According to HISS, oxygen interstitial (O_i) in low-density amorphous InGaZnO₄, density 4.75 g/cc (at a site where it rests at charge 0 as a peroxide ion, with O bonded to Zn at 1.96 Å, Ga at 2.13 Å, and O bonded to Zn at 2.02 Å, In at 2.16 Å) (remark: a learned potential made the glass; not checked against measurements, and a related check on crystals missed; one site in one model) has a transition level below conduction band (0/-2) of 1.25 eV and a transition level above valence band (0/-2) of 2.34 eV.